First-principles data

| Crystal | Symmetry | System | Theory | Result |
|---|---|---|---|---|
| wurtzite aluminum nitride | - | complex formed by zirconium on the aluminum site and hafnium on the aluminum site, q = +1, S = 1/2, approximately C1 symmetry | hybrid DFT (HSE06) | N↑ − N↓ summed over all Al atoms 0.13 electrons; N↑ − N↓ summed over all Hf atoms 0.26 electrons; N↑ − N↓ summed over all N atoms 0.29 electrons; N↑ − N↓ summed over all Zr atoms 0.32 electrons |
| α-Al2O3 | R-3c | Ca on Al's site next to Zn on Al's site, charge -1, spin 1/2, about C1 symmetry | PBEsol on HSE06 geometries | N↑ − N↓ summed over all Al atoms -0.01 electrons; N↑ − N↓ summed over all Ca atoms 0.01 electrons; N↑ − N↓ summed over all O atoms 0.95 electrons; N↑ − N↓ summed over all Zn atoms 0.04 electrons |